Simulation summary

LAK gives InAl₃As₃P (P3m1) a calculated E_g of 1.6 eV.
r2SCAN predicts that 1T-VS2 (P-3m1) has a calculated E_g of 0.0 eV.
DSH gives InGa₂P₃ (Cmc2₁) a calculated E_g of 2.2 eV.
r2SCAN predicts that Ti₃WAl₄ (C2/m) has a calculated E_g of 0.0 eV.
LDA predicts that PtGe₂ (platinum digermanide) (Fm-3m) has a calculated E_g of 0.0 eV. As measured, PtGe2 (Pnnm) has a band gap of 0 eV (metallic, no gap).
PBEsol gives BeO (beryllium monoxide) (P6₃/m) (at 6 GPa) a calculated E_g of 6.6 eV. As measured, BeO (P63mc) at ambient pressure has a band gap of 10.6 eV.
M06-SX predicts that InB3N4 (P-43m) has a calculated E_g of 5.0 eV.
LDA predicts that Zr₂Al (I4/mcm) (+1.5% uniaxial strain parallel to [100]) has a calculated E_g of 0.0 eV. Experiment gives unstrained Zr2Al (phase not stated) a band gap of 0 eV (metallic, no gap).
LAK gives KNa₂Au₃SbAs (R3m) a calculated E_g of 0.9 eV.
DD-RSH-CAM predicts that Li₂BaSnO₄ (I-42m) has a calculated E_g of 6.2 eV.
r2SCAN-L predicts that HfZrS₂Te₂ (P-3m1) has a calculated E_g of 0.0 eV.
HISS gives ZnY₃C (Pm-3m) a calculated E_g of 0.0 eV.
HSE06 gives HfZr₃N₄Se₂ (Cm) a calculated E_g of 1.2 eV.
HSE06 gives InGaAl2N4 (R3m) a calculated E_g of 2.2 eV.
OFR2 predicts that Sn₅C (I-4m2) has a calculated E_g of 0.0 eV.
HSE03 gives VZrS₃Te (P3m1) a calculated E_g of 0.0 eV.
PBEsol gives NaLa₂TaS₄O₂ (P1) a calculated E_g of 1.5 eV.
LDA predicts that HfO₂ (hafnium(IV) oxide) (Pa-3) has a calculated E_g of 3.8 eV. In experiments on HfO2 (phase not stated), the band gap is 6.07 eV.
HISS predicts that MnCr₂Se₄ (P-1) (-3% (001) biaxial strain) (remark: doubtful) has a calculated E_g of 1.6 eV.
r2SCAN gives La₆AlInC₂ (Fm-3m) a calculated E_g of 0.0 eV.
HSE06 predicts that CuAl2-type Ta₂Ni (+2% (100) biaxial strain) has a calculated E_g of 0.0 eV. In the lab, unstrained Ta2Ni (C16, I4/mcm) shows a band gap of 0 eV (a metal, no gap).
HISS+SOC predicts that Sc2ZnSb (Amm2) (on the lattice of Y2ZnSb) has a calculated E_g of 0.0 eV.
HSE06 gives calcite-type scandium orthoborate a calculated E_g of 6.3 eV.
DSH predicts that Hf2TiSiO8 (I-4m2) has a calculated E_g of 6.8 eV.